Computed values

compound & symmetry & case & functional & remark & result \\
\hline
ScTi2TaC4 & I4/mmm & - & DFT-r2SCAN & - & plasma frequency 3.52 eV; rms Fermi velocity 6.46 ×10⁵ m/s; resistivity times mean free path 26.6 ×10⁻¹⁶ Ω m²; lowest plasma frequency 3.51 eV; highest plasma frequency 3.56 eV; resistivity times mean free path along best axis 25.3 ×10⁻¹⁶ Ω m² \\
AgPdSe4 & P2/m & - & DFT-r2SCAN & - & plasma frequency 3.64 eV; rms Fermi velocity 5.09 ×10⁵ m/s; resistivity times mean free path 20.2 ×10⁻¹⁶ Ω m²; lowest plasma frequency 2.07 eV; highest plasma frequency 4.24 eV; resistivity times mean free path along best axis 15.1 ×10⁻¹⁶ Ω m² \\
Cd4SeF6 & R-3m & - & r2SCAN + SOC & - & valence spin splitting 0.00 meV; valence spin splitting coefficient α 0.00 eV Å; conduction spin splitting 0.00 meV; conduction spin splitting coefficient α 0.00 eV Å \\
ErCoH6 & R-3m & - & DFT-HSE06 & 4f levels left out & calculated least direct gap 3.44 eV \\
SrMg3(CO3)4 & R32 & - & DFT-r2SCAN & - & field gradient Vzz (Sr) -5.05 ×10²¹ V/m²; field gradient's asymmetry (Sr) 0.00; quadrupole coupling size (Sr) 37.2 MHz; highest NQR line (Sr) 6.20 MHz; field gradient Vzz (Mg) 0.41 ×10²¹ V/m²; field gradient's asymmetry (Mg) 0.18 \\
CuNb2Se4 & P3m1 & - & r2SCAN+rVV10 & - & field gradient Vzz (Cu) -3.35 ×10²¹ V/m²; field gradient's asymmetry (Cu) 0.00; quadrupole coupling size (Cu) 17.8 MHz; highest NQR line (Cu) 8.91 MHz \\
Y5RuPd4 & P4/mmm & 99Ru nuclear gamma resonance (NGR) spectrum & DFT-r2SCAN & - & isomer shift against Ru metal (Ru) -0.13 mm/s; quadrupole coupling (Ru) 0.25 mm/s; field gradient Vzz (Ru) 3.21 ×10²¹ V/m²; field gradient's asymmetry (Ru) 0.00 \\
NiCu & P6_3/mmc & - & DFT-r2SCAN & - & elastic constant (C11) 316 GPa; elastic constant (C12) 157 GPa; elastic constant (C13) 110 GPa; elastic constant (C33) 346 GPa; elastic constant (C44) 55.9 GPa \\
NaPaP2 & R-3m & - & DFT-r2SCAN & - & electron mass (in the ab plane) 6.2 m_e; electron mass (along c) 2.0 m_e \\
Sr2CaAg9 & R-3m & - & DFT-r2SCAN & - & plasma frequency 4.02 eV; rms Fermi velocity 6.06 ×10⁵ m/s; resistivity times mean free path 20.9 ×10⁻¹⁶ Ω m²; lowest plasma frequency 3.82 eV; highest plasma frequency 4.40 eV; resistivity times mean free path along best axis 19.4 ×10⁻¹⁶ Ω m² \\
Pb4Zr2Sb2O13 & Imm2 & - & DFT-r2SCAN & - & volume 14.6 Å³ per atom \\
BaSr2Ga2Si2 & Immm & - & DFT-r2SCAN & - & states at the Fermi level per eV per atom of its element (Ba 5d) 0.50; states at the Fermi level per eV per atom of its element (Sr 4d) 0.28; states at the Fermi level per eV per atom of its element (Ga 4s) 0.028; states at the Fermi level per eV per atom of its element (Ga 4p) 0.21; states at the Fermi level per eV per atom of its element (Si 3p) 0.15 \\
LaSc2Ga6 & P6/mmm & - & DFT-r2SCAN & - & mean interband ε2 from 800 to 2500 nm 16 \\
ZrBe13 & Fm-3c & - & DFT-r2SCAN & - & interband ε2 (0.5 eV) 81; interband ε2 (0.75 eV) 40; interband ε2 (1 eV) 13; interband ε2 (1.25 eV) 9.6; interband ε2 (1.5 eV) 12; interband ε2 (2 eV) 16 \\
TaO2 (tantalum dioxide) & Pbca & - & DFT-r2SCAN & - & elastic constant (C11) 285 GPa; elastic constant (C12) 178 GPa; elastic constant (C13) 132 GPa; elastic constant (C22) 309 GPa; elastic constant (C23) 197 GPa; elastic constant (C33) 376 GPa \\
Cs4CdP2 & R-3m & - & r2SCAN+rVV10 shifted to the HSE06 gap & - & refractive index at long wavelengths 2.30; electronic permittivity 5.30; refractive index at 589 nm 2.83; birefringence at long wavelengths 0.356; birefringence at 589 nm 0.627; onset of direct absorption at 1 per μm 2.16 eV \\
Cs2CeAc2S6 & C2/m & - & DFT-HSE06 & - & calculated least direct gap 2.53 eV; calculated band gap with spin-orbit coupling 2.39 eV; calculated least direct gap with spin-orbit coupling 2.40 eV \\
CsCuRuF6 & C2/c & - & DFT-r2SCAN & - & quadrupole coupling size (Cu) 104 MHz; highest NQR line (Cu) 58.3 MHz; field gradient Vzz (Ru) -16.8 ×10²¹ V/m²; field gradient's asymmetry (Ru) 0.39; quadrupole coupling size (Ru) 187 MHz; highest NQR line (Ru) 54.6 MHz \\
Zr4TiCo & P4/mcc & - & DFT-r2SCAN & - & interband ε2 (3 eV) 16; interband ε2 (5 eV) 9.1 \\
HfSiTe (hafnium silicon telluride) & P4/nmm & - & r2SCAN+rVV10 & - & interband ε2 (0.5 eV) 36; interband ε2 (0.75 eV) 11; interband ε2 (1 eV) 6.0; interband ε2 (1.25 eV) 6.6; interband ε2 (1.5 eV) 7.4; interband ε2 (2 eV) 9.3 \\
TaNb14Al & P4/mmm & - & DFT-r2SCAN & - & interband ε2 (3 eV) 18; interband ε2 (5 eV) 18 \\
Ta4InC2As & P-6m2 & - & DFT-r2SCAN & - & nearest neighbours (Ta–C) 2.19 Å; nearest neighbours (Ta–As) 2.64 Å; nearest neighbours (Ta–In) 3.02 Å \\
PbAc2S4 & I-42d & - & r2SCAN + SOC & - & r2SCAN gap with the coupling 2.26 eV \\
ordered Ba0.5Sr0.5Ni2Si & P-6m2 & - & DFT-r2SCAN & - & nearest neighbours (Ni–Si) 2.34 Å; nearest neighbours (Sr–Ni) 2.97 Å; nearest neighbours (Ba–Ni) 3.13 Å \\
Nb3Co4B7 & Cmcm & - & DFT-r2SCAN & - & mean Bader basin volume (Nb) 11.3 Å³; mean Bader basin volume (Co) 9.9 Å³; mean Bader basin volume (B) 7.9 Å³ \\
KCo2As2 & I4/mmm & - & DFT-r2SCAN & - & interband ε2 (3 eV) 7.0; interband ε2 (5 eV) 6.8 \\
Mg4Rh2SnSi & P-6m2 & - & DFT-r2SCAN & - & volume 18.0 Å³ per atom \\
YAgGa & P-62m & - & DFT-r2SCAN & - & permittivity at 633 nm (ε1) 0.80; permittivity at 633 nm (ε2) 14 \\
FeIn3Ti2O10 & P2_1 & - & r2SCAN+U & - & electron density of states mass 0.40 m_e; effective density of conduction states at 300 K 6.3e+18 per cm³; distance to the next conduction band of its spin 0.20 eV; hole mass 4.4 m_e; hole density of states mass 6.4 m_e; effective density of valence states at 300 K 4.1e+20 per cm³ \\
CaMgPt2Si2 & P-3m1 & - & DFT-r2SCAN & - & reflectance (450 nm) 39 %; reflectance (550 nm) 65 %; reflectance (633 nm) 67 %; reflectance (650 nm) 67 % \\
YSb4Te7 & P-3m1 & - & r2SCAN+rVV10 & - & states at the Fermi level 0.36 per eV per atom \\
La5Cu4As4O4Cl2 & I4/mmm & - & DFT-r2SCAN & - & electrons per atom (filled shells, As 4s) 1.6; band centre from the Fermi level (filled shells, As 4s) -11.16 eV; electrons per atom (filled shells, As 4p) 3.9; band centre from the Fermi level (filled shells, As 4p) -3.32 eV; electrons per atom (filled shells, O 2p) 4.7; band centre from the Fermi level (filled shells, O 2p) -3.50 eV \\